Calculated properties

Cu(100) (clean surface), ordered monolayer of the amine C4H11N (R-NH2 → RNH2*, R = butyl), 3.94 × 10¹⁴ molecules/cm², 1 per cell; rev-vdW-DF2 (remark: not checked against measurements); average reaction energy per adsorbate (uncoated surface and gas as reference, negative = favourable): -0.96 eV; monolayer formation energy per unit area from the uncoated surface and the gas (negative if favourable): -3.8 eV/nm²; work function of the bare surface: 4.81 eV
clean monoclinic ZrO2(-111), ordered monolayer of the amine C8H19N (R-NH2 → RNH2*, R = octyl), 2.25 × 10¹⁴ molecules/cm², 1 per cell; optB88-vdW on rev-vdW-DF2 geometries (remark: not checked against measurements); average reaction energy per adsorbate (uncoated surface and gas as reference, negative = favourable): -2.26 eV
Ru(0001) (clean surface), ordered monolayer of the carboxylic acid C5H10O2 (R-COOH → RCOO* + ½ H2, R = butyl), 4.54 × 10¹⁴ molecules/cm², 2 per cell; BEEF-vdW on rev-vdW-DF2 geometries (remark: not checked against measurements); average reaction energy per adsorbate (uncoated surface and gas as reference, negative = favourable): -1.25 eV; work function of the bare surface: 5.23 eV
bare monoclinic HfO2(-111), ordered monolayer of the carboxylic acid C3H6O2 (R-COOH → RCOO* + H*, R = ethyl, H* on a surface anion), 2.29 molecules per nm², 1 per cell; BEEF-vdW on rev-vdW-DF2 geometries (remark: not checked against measurements); average reaction energy per adsorbate (uncoated surface and gas as reference, negative = favourable): -2.25 eV